First-principles data

an antiparallel bilayer of GaSe-type AlSe on SnS2 sliding from AbC AccA to AbC BaaB stacking (sites lettered from the bottom, anions in capitals, strained to a common lattice) was studied in rev-vdW-DF2 (remark: not checked against measurements; sensitive to the choice of valence shells), where its interlayer binding energy (in AbC AccA stacking) equals 16.86 meV/Å², its interlayer sliding barrier for sliding away from AbC AccA stacking equals 18.98 meV per unit cell, its area-normalised sliding barrier out of AbC AccA stacking equals 1.587 meV/Å², its ΔEs per unit cell, starting from AbC BaaB stacking equals 11.79 meV per unit cell and its peak τ along the sliding path out of AbC AccA stacking equals 340 MPa.
4-layer WSe2 with AbA BcB CaC AcA stacking (sites lettered from the bottom, anions in capitals) was studied in optB86b-vdW (remark: not checked against measurements; sensitive to the choice of valence shells), where its per-interface interlayer cohesive energy equals 25.00 meV/Å².